Within rSCAN, monoclinic Si$_{7}$C [Pm, monoclinic] ((100) in-plane biaxial strain of +3%) is found to have a density of states N(E) averaged over approximately E$_{F}$ ± 0.2 eV of 0.050 states/eV per atom.